Task: estimate the rev-vdW-DF2//PBE0-D3(BJ) result for the gas-phase reaction Si(CH3)3(N(C(CH3)(NCH(CH3)2))(CH(CH3)2)) → Si(CH3)3(N(C(CH3)(NH))(CH(CH3)2)) + CH3CHCH2 (remark: not checked against measurements; a species has a lower, rearranged form).
Answer: 298 K enthalpy of reaction 73.7 kJ/mol

Task: estimate the ωB97M(2)//PBE0-D3(BJ) result for the gas-phase reaction Te(tBu)2 + H2O → Te(tBu)(OH) + isobutane (remark: not checked against measurements).
Answer: molar enthalpy of reaction, Δ_rH_m, at 298 K 16.5 kJ/mol

Task: estimate the r²SCAN+rVV10//PBE0-D3(BJ) result for the gas-phase reaction TaCl3 → TaCl2 + Cl (remark: a ground state's spin is unsure).
Answer: 298 K enthalpy of reaction 473.0 kJ/mol

Q: What does PBE0-D3(BJ) give for the gas-phase reaction BH2(NEtMe) → BH + HNEtMe (remark: not checked against measurements)?
A: The molar enthalpy of reaction, Δ_rH_m, at 298 K is 527.4 kJ/mol and the reaction entropy at a temperature of 298 K and a pressure of 1 bar is 149 J/(mol K).

Q: What does PW6B95-D3(BJ)//ωB97X-D3(BJ) give for the formation of PtH(CH2CHCH2)2I from Pt(CH2CHCH2)2 and HI by gas-phase oxidative addition (remark: the same calculation in ωB97M-V missed its lab check on transition metals' reaction enthalpies; a species has a lower, rearranged form)?
A: The H(products) − H(reactants) at 298 K is -21.9 kJ/mol.

Q: What does CCSD(T)//PBE0-D3(BJ) give for the gas-phase reaction MoHF5 → MoF4 + HF (remark: not checked against measurements)?
A: The molar enthalpy of reaction, Δ_rH_m, at 298 K is -59.5 kJ/mol.

Task: estimate the PBE0-D3(BJ) result for the gas-phase reaction CH2CHCHCH2 → CH2CHCCH + H2 (remark: not checked against measurements).
Answer: 298 K enthalpy of reaction 202.5 kJ/mol and entropy change on reaction at a temperature of 298 K and a pressure of 1 bar 131 J/(mol K)

Task: estimate the ωB97M-V//PBE0-D3(BJ) result for the gas-phase reaction SiMe3(OEt) + HF → SiMe3F + EtOH (remark: not checked against measurements).
Answer: molar enthalpy of reaction, Δ_rH_m, at 298 K -45.0 kJ/mol, Gibbs free energy of reaction at 298 K and 1 bar -50 kJ/mol, Gibbs free energy of reaction at 500 K and 1 bar -56 kJ/mol and Gibbs free energy of reaction at 700 K and 1 bar -61 kJ/mol